Calculated properties

Calculations on a C$_{\mathrm{O}}$ center in hafnia (HfO$_2$) (No. 29) (O sublattice position coordinated by 4 Hf atoms, mean separation 2.18 Å, total spin magnetization 1 μB (charge state +3), 0 μB (charge state +2)) with r²SCAN (remark: it has rearranged away from the named sites; such energies were too low in their lab check) yield a vertical transition energy for radiative electron capture, initial charge state +3 of 1.68 eV, a vertical photoionization energy for electron emission from charge state +2 of 3.95 eV, a vertical photoluminescence energy for hole capture at charge +2 of 0.99 eV and a vertical absorption energy for exciting a valence band electron to the defect at charge +3 of 3.26 eV.